[HSEsol] AmOCl(100) slab (space group #129), 5.9 Å thick film (remark: doubtful): EA = 3.19 eV
[DFT (r2SCAN)] MoPt2-type WPt₂, indium substituting for tungsten, substituted fraction x = 1/9: lattice parameter a = 2.789 angstrom, unit-cell parameter b = 3.950 angstrom, cell parameter along the c axis = 8.360 angstrom, mean distance between the dopant and its 12 nearest neighbours = 2.831 angstrom, relative change in volume per atom = 1.181 %
[hybrid DFT (HSE06)] LaNi4Cu (space group F-43m), Cd substituting for Cu, 1 in 4: density of states N(E) averaged over approximately E_F ± 0.4 eV = 0.527 states/eV per atom
[HSE06+D3] YBiO2I2 (space group P4mm), sheet, 2 layers (remark: doubtful): ionization potential = 6.79 eV
[DFT (PBEsol)] ScOF (space group Pnma), P substituting for O, 1 in 16: substitution energy E_sub = 8.70 eV
[PET-OMAD-S (machine-learned potential)] MgLaCuGa₂ (space group #119) (remark: without LO-TO splitting): top zone-centre optical mode = 267 cm^-1
[DFT (PBEsol)] Ta2PdAl3 (space group P63/mmc), (10-10) surface, 13.4 Å film: density of states N(E) averaged over approximately E_F ± 0.2 eV = 0.599 states/eV per atom
[hybrid DFT (HSE06)] Ca4AuAg2 (space group R-3m), Cd substituting for Ag, 1 in 8: density of states N(E) averaged over approximately E_F ± 0.4 eV = 0.598 states/eV per atom
[MS-B86bl] PtBiS (space group P213), (001) surface, 12.6 Å film: density of states N(E) averaged over approximately E_F ± 0.2 eV = 0.266 states/eV per atom
[hybrid DFT (HSE06)] NaBeP(112̄0) slab (space group #187), 14.6 Å thick film: theoretical energy band gap = 1.15 eV
[r2SCAN+SOC] HfTiBi(100) slab (space group #62), 10.9 Å thick film: density of states N(E) averaged over approximately E_F ± 0.2 eV = 0.854 states/eV per atom
[TM] SnW₂MoS₈ (space group #25), antimony substituting for tungsten (site 1 of 2), substituted fraction x = 1/4 (remark: doubtful: it includes the strain energy of another functional's geometry): substitution energy E_sub = 3.62 eV
[hybrid DFT (HSE06)] Zn₃GaO₄ (space group #121), neutral hydrogen interstitial defect, 32-atom simulation cell: density of states N(E) averaged over approximately E_F ± 0.4 eV = 0.079 states/eV per atom
[DFT (r2SCAN)] Hf₄Ti₃C₂N₅ (space group #160), bismuth substituting for hafnium (site 2 of 4), 25% Bi-doped: density of states N(E) averaged over approximately E_F ± 0.4 eV = 0.245 states/eV per atom
[r2SCAN+rVV10] ScNiGa2 (space group Cmcm): enthalpy of formation = -0.71 eV atom⁻¹
[TM] V2Mo2S4TeSe3 (space group Pm): theoretical energy band gap = 0.00 eV